Computed values

GGA-PBEsol gives ordered Cs$_{0.5}$Rb$_{0.5}$GeCl$_{3}$ [No. 6] (-1.6% strain applied along the [100] axis) (remark: doubtful) a hole conductivity effective mass (directional harmonic mean) of 1.916 mₑ.
SCAN gives glaserite-type K$_{1.5}$Na$_{0.5}$SeO$_{4}$ (-3% strain applied along the [1$\bar{1}$00] axis) (remark: doubtful) a hole conductivity effective mass (directional harmonic mean) of 2.987 mₑ.
optB88-vdW predicts that HfS$_{3}$SeSn [No. 156] has a hole conductivity effective mass (directional harmonic mean) of 0.316 mₑ.
GGA-PBE gives H$_{4}$LiNaPd [No. 119] (remark: doubtful) a hole conductivity effective mass (directional harmonic mean) of 1.581 mₑ.
optB88-vdW gives AlPS$_{4}$ (aluminum thiophosphate) [No. 82] (remark: doubtful) a hole conductivity effective mass (directional harmonic mean) of 0.925 mₑ.
revPBE+D3(BJ) predicts that a sheet of BiSb5Se3Te6 (-1.5% uniaxial strain along a shortest lattice vector) has a hole conductivity effective mass (directional harmonic mean) of 0.229 mₑ.
GGA-PBEsol gives LiBiO3 [R-3c] (remark: doubtful) a hole conductivity effective mass (directional harmonic mean) of 2.998 mₑ.
r2SCAN meta-GGA gives Ruddlesden–Popper La$_{2}$Na$_{2}$O$_{10}$Ti$_{3}$ (remark: doubtful) a hole conductivity effective mass (directional harmonic mean) of 1.617 mₑ.
GGA-PBEsol predicts that wurtzite AlSb [P63mc] has a hole conductivity effective mass (directional harmonic mean) of 0.208 mₑ. Measurements on AlSb (zincblende, F-43m) find a hole mass of 0.4 m_e (300 K).
r2SCAN meta-GGA predicts that AsB$_{3}$O$_{6}$ [No. 5] (+2% strain applied along the [001] axis) has a hole conductivity effective mass (directional harmonic mean) of 3.464 mₑ, a total energy per atom referenced to zero strain of 1.830 meV per atom and a stress along the uniaxial loading direction (positive for tension) of 3.209 GPa.
LAK gives MgO (magnesia) [No. 136] (-1% strain applied along the [001] axis) a hole conductivity effective mass (directional harmonic mean) of 2.117 mₑ, a total energy per atom referenced to zero strain of 0.636 meV per atom and a stress along the uniaxial loading direction (positive for tension) of -1.503 GPa.
GGA-PBEsol gives LiNa$_{2}$S$_{3}$ [No. 38] (biaxial ε$_{∥}$ = -1%, (001) plane) a hole conductivity effective mass (directional harmonic mean) of 0.889 mₑ, a total energy per atom referenced to zero strain of 1.112 meV per atom and a mean biaxial stress (tension positive) of -0.729 GPa.
GGA-PBEsol gives LiLa2FeO6 [R-3] (+2.4% biaxial strain in the (0001) plane) a hole conductivity effective mass (directional harmonic mean) of 1.084 mₑ, a largest on-site spin moment of 2.297 Bohr magnetons, a total energy per atom referenced to zero strain of 7.943 meV per atom and a mean biaxial stress (tension positive) of 5.021 GPa.
r2SCAN meta-GGA gives BN [P-6m2] (+3% biaxial strain in the (0001) plane) (remark: doubtful) a hole conductivity effective mass (directional harmonic mean) of 0.998 mₑ.
rVV10 gives F$_{6}$Pb$_{2}$Zn [No. 139] a hole conductivity effective mass (directional harmonic mean) of 1.192 mₑ.
GLLB-SC predicts that Li$_{3}$Bi (lithium bismuthide) [No. 194] (-0.8% strain applied along the [0001] axis) has a hole conductivity effective mass (directional harmonic mean) of 0.301 mₑ.
GGA-PBEsol predicts that LaScO$_{3}$ (lanthanum scandate) [No. 156] (P = 1.5 GPa) has a hole conductivity effective mass (directional harmonic mean) of 2.044 mₑ.
DFT-LDA gives CaCO$_{3}$ (calcium carbonate) [No. 62] (remark: doubtful) a hole conductivity effective mass (directional harmonic mean) of 2.578 mₑ.
PBEsol+D3 gives I$_{6}$PbSn [No. 146] (-1.6% strain applied along the [11$\bar{2}$0] axis) a hole conductivity effective mass (directional harmonic mean) of 1.020 mₑ.
revPBE predicts that ClO$_{4}$Tl [No. 216] (biaxial ε$_{∥}$ = +0.75%, (110) plane) (remark: doubtful) has a hole conductivity effective mass (directional harmonic mean) of 3.545 mₑ.
GGA-PBEsol predicts that HfZrO4 [Pc] (+0.75% uniaxial strain along [001]) (remark: doubtful) has a hole conductivity effective mass (directional harmonic mean) of 2.507 mₑ.
GGA-PBEsol gives Sc4HfZrO10 [Amm2] (remark: doubtful: the differences between the cells may be largely numerical noise or rounding) a hole conductivity effective mass (directional harmonic mean) of 1.540 mₑ.
TPSS predicts that ordered Mg$_{2}$Ge$_{0.5}$Si$_{0.5}$O$_{4}$ [No. 156] has a hole conductivity effective mass (directional harmonic mean) of 3.688 mₑ.
GGA-PBEsol predicts that Si5GeN8 [Pm] (+3% biaxial strain in the (001) plane) has a hole conductivity effective mass (directional harmonic mean) of 1.038 mₑ.
GGA-PBE gives SiO$_{2}$ (silicon dioxide) [No. 33] ([100], [010] shear strain component = +0.75%) (remark: doubtful) a hole conductivity effective mass (directional harmonic mean) of 2.333 mₑ.
GGA-PBE gives a 2D sheet of ordered Hf$_{0.5}$Zr$_{0.5}$Si$_{0.5}$Ge$_{0.5}$Te$_{4}$ (uniaxial strain ε$_{xx}$ = +2%, x ∥ shortest lattice vector) a hole conductivity effective mass (directional harmonic mean) of 0.226 mₑ, a total energy per atom referenced to zero strain of 2.870 meV per atom and a uniaxial stress (tension positive) of 1.224 N/m.
r2SCAN meta-GGA predicts that Rh$_{2}$O$_{3}$ (rhodium sesquioxide) [No. 167] (biaxial ε$_{∥}$ = +0.8%, (0001) plane) has a hole conductivity effective mass (directional harmonic mean) of 2.301 mₑ, a total energy per atom referenced to zero strain of 1.444 meV per atom and a mean biaxial stress (tension positive) of 2.725 GPa.
GGA-PBEsol gives NaLaTi$_{2}$O$_{6}$ (sodium lanthanum titanate) [No. 121] (remark: doubtful) a hole conductivity effective mass (directional harmonic mean) of 1.939 mₑ.
r²SCAN+rVV10 predicts that ordered MoS$_{0.5}$Te$_{1.5}$ [No. 44] (biaxial ε$_{∥}$ = +1%, (010) plane) has a hole conductivity effective mass (directional harmonic mean) of 1.278 mₑ, a total energy per atom referenced to zero strain of 2.418 meV per atom and a mean biaxial stress (tension positive) of 1.701 GPa.
GGA-PBE predicts that Cd$_{3}$SeTe$_{2}$ [No. 8] (-1% strain applied along the [001] axis) has a hole conductivity effective mass (directional harmonic mean) of 0.152 mₑ.
PBEsol+D3(BJ) gives ordered InSe$_{0.5}$S$_{0.5}$ [No. 164] (biaxial ε$_{∥}$ = +0.5%, (0001) plane) a hole conductivity effective mass (directional harmonic mean) of 0.148 mₑ, a total energy per atom referenced to zero strain of 0.630 meV per atom and a mean biaxial stress (tension positive) of 0.415 GPa.
GLLB-SC gives O$_{5}$TaV [No. 11] (-3% strain applied along the [100] axis) a hole conductivity effective mass (directional harmonic mean) of 2.259 mₑ.